Calculated properties

| Crystal | Symmetry | System | Method | Remark | Result | experiment |
|---|---|---|---|---|---|---|
| GdCuF6 (gadolinium copper fluoride) | R-3m | - | HSE06 | - | maximum local spin moment 6.851 μ_B | - |
| Ta3V2CN4 | P3m1 | - | PET-OMat-S (machine-learned potential) | - | bulk modulus 320 GPa | - |
| Hf5C4O | Immm | - | LDA | - | cell volume per atom 11.9 Å3/atom | - |
| CoPt2Ni3Si6 (cobalt platinum nickel silicide) | P4mm | - | PBEsol | - | E_f -0.56 eV/atom | - |
| In2AlP3 (indium aluminum phosphide) | C2/m | +1.5% biaxial strain in the (001) plane | HSE06 | - | near-Fermi-level density of states (DOS, window half-width ≈ 0.2 eV) 0.256 states/eV per atom | - |
| CoTeCl | P21/m | - | LDA | - | electron effective mass 0.57 m_e | - |
| CaCoSb2 | P4/nmm | at 2 GPa | PBEsol | - | magnetization M 0.14 μB per atom | - |
| BaS | Pm-3m | - | HSE06 | - | electron effective mass 0.38 m_e | - |
| Ir5Ni intermetallic | Amm2 | at 2 GPa | r²SCAN | - | cell volume per atom 13.7 Å3/atom | - |
| Cu2CrGeSe4 | I-42m | - | LDA | doubtful: it includes the strain energy of another functional's geometry | E_f -0.04 eV/atom | - |
| UFe4C4 | I4/m | - | HSE06 | - | near-Fermi-level density of states (DOS, window half-width ≈ 0.2 eV) 0.361 states/eV per atom; spin polarisation near the Fermi level -11.41 %; maximum local spin moment 1.633 μ_B | - |
| Ca3Ag2Sn2Sb4 | P-3m1 | - | r²SCAN+rVV10 | - | cell volume per atom 29.3 Å3/atom | - |
| LaCuGa3 intermetallic | I4mm | +2% uniaxial strain along [110], other dimensions held | TPSS | - | near-Fermi-level density of states (DOS, window half-width ≈ 0.2 eV) 0.345 states/eV per atom | - |
| rock-salt YP | Fm-3m | - | PBEsol | - | near-Fermi-level density of states (DOS, window half-width ≈ 0.2 eV) 0.115 states/eV per atom; GH 61.70 GPa; Young's modulus E in the Hill approximation 151.1 GPa; C11 220.4 GPa; C12 27.10 GPa; C44 45.33 GPa | - |
| gray As | R-3m | +2.4% biaxial strain in the (0001) plane, other dimensions held | LDA | - | strain energy 14.37 meV per atom; half-trace of the in-plane stress tensor (compression negative) 4.513 GPa | - |
| Bi2S3 (bismuth sulfide) | Pccn | - | HSE06 | - | theoretical smallest direct gap 2.417 eV | Bi2S3 (Pnma): smallest direct gap = 1.7 eV (electrodeposited film) |
| Co4Ga3Sn | P4/mmm | -1.5% uniaxial strain along [100] | r²SCAN | - | near-Fermi-level density of states (DOS, window half-width ≈ 0.2 eV) 0.506 states/eV per atom; strain energy 1.913 meV per atom; σ_uniaxial (tensile > 0) -3.277 GPa | - |
| Pb2CdSnTe4 | R3m | at 0.5 GPa | HSE06 | - | theoretical E_gap 0.52 eV | - |
| NbV2S2Se4 | P3m1 | spins alternating (11-20) planes | rev-vdW-DF2 | doubtful: the cells may differ in a second way, such as a distortion that only some of them made, so their differences needn't come from the stated change | energy relative to the ferromagnetically initialized configuration 3.24 meV per V atom | - |
| Bi6S2Se2Te5 | C2/m | - | r²SCAN+D3(BJ) | - | ρ_calc 7.262 g/cm³; average nearest-neighbour interatomic distance 2.926 angstrom; lattice constant a 22.04 angstrom; b 4.249 angstrom; c-axis length 10.66 angstrom; conventional unit-cell parameter β 104.5 degrees | - |
| Sr5PbSe6 | P-31m | - | GAM | - | cell volume per atom 33.0 Å3/atom | - |
| HfIrSi5 (hafnium iridium silicide) | P4/mmm | on the lattice of HfIrGa5 | MS-PBEl | - | near-Fermi-level density of states (DOS, window half-width ≈ 0.2 eV) 0.637 states/eV per atom | - |
| Sn3Ge3Cl16 | P1 | - | r²SCAN+rVV10 | - | electron effective mass 1.62 m_e | - |
| C8H26Al2N4 | P-1 | at 4.5 GPa | vdW-DF | - | hole effective mass mh* harmonically averaged over directions 3.073 m_e | - |